- gaseous RuCl4: PBE0-D3(BJ) (remark: a ground state's spin is unsure) energy of the quintet relative to the singlet 6.0 kJ/mol, E_T − E_S 21.1 kJ mol⁻¹
- gaseous [Mo(OMe)4]2: PBE0-D3(BJ) (remark: a ground state's spin is unsure) energy of the quintet relative to the singlet 3.0 kJ/mol
- gaseous RuI4: PBE0-D3(BJ) energy of the quintet relative to the singlet 21.3 kJ/mol, E_T − E_S 23.7 kJ mol⁻¹